With r2SCAN+rVV10, we obtain for a wurtzite-phase Ga₀.₆₇Sc₀.₃₃N (0001) layer between two grounded Al-terminated IrAl (001) contacts (8 cation planes thick, ordered alloy with zigzag chains of the rarer cation, CsCl-type IrAl strained to fit the film, abrupt single-domain model, planes counted from the interface that the polarization points away from) (remark: not checked against measurements) a DOS at the Fermi level in cation layer 7 of 0.0082 per eV per cation and a DOS at the Fermi level in cation layer 8 of 0.067 per eV per cation.
With r2SCAN+rVV10, we obtain for a shorted capacitor of wurtzite Ga0.67Sc0.33N (0001) between Rh(111) electrodes (8 cation planes thick, ordered alloy with zigzag chains of the rarer cation, fcc Rh strained to fit the film, abrupt single-domain model, planes counted from the interface that the polarization points away from) (remark: not checked against measurements) a DOS at the Fermi level in cation layer 7 of 0.020 per eV per cation and a DOS at the Fermi level in cation layer 8 of 0.057 per eV per cation.
Calculations on a wurtzite Al₀.₆₇Sc₀.₃₃N(0001) thin-film capacitor with its top and bottom Mo(110) electrodes shorted together (8 cation planes thick, ordered alloy with zigzag chains of the rarer cation, bcc Mo strained to fit the film, abrupt single-domain model, with Al in place of the metal of the electrode's first plane at its top interface, polarized toward the top interface, planes counted from the interface that the polarization points away from) with r2SCAN+rVV10 (remark: not checked against measurements; an electrode reconstructed) yield a DOS at the Fermi level in cation layer 7 of 0.0081 per eV per cation and a DOS at the Fermi level in cation layer 8 of 0.053 per eV per cation.
Calculations on a shorted capacitor of wurtzite Zn0.67Mg0.33O (0001) between B-ended ZrB2(0001) electrodes (8 cation planes thick, ordered alloy with zigzag chains of the rarer cation, AlB2-type ZrB2 strained to fit the film, abrupt single-domain model, planes counted from the interface that the polarization points away from) with r2SCAN+rVV10 (remark: not checked against measurements) yield a DOS at the Fermi level in cation layer 7 of 0.0020 per eV per cation and a DOS at the Fermi level in cation layer 8 of 0.031 per eV per cation.